Computed values

tetragonal MnGe2O6 in #136; r²SCAN+U; largest atomic moment: 2.60 μB; magnetisation: 0.42 T; lead of parallel spins over the best other order: 0.8 meV per magnetic atom
tetragonal NiMn4N5 in #87; r²SCAN; largest atomic moment: 3.21 μB; magnetisation: 0.00 T; size of the spin polarisation at Fermi level: 0.00 %; lead of parallel spins over the best other order: -113 meV per magnetic atom
L12 Fe3Ni; revTPSS; largest atomic moment: 2.57 μB; magnetisation: 2.17 T; size of the spin polarisation at Fermi level: 56 %; lead of parallel spins over the best other order: 14 meV per magnetic atom
monoclinic LuAgV2Te4 in #11; r²SCAN; largest atomic moment: 2.59 μB; magnetisation: 0.00 T; lead of parallel spins over the best other order: -75 meV per magnetic atom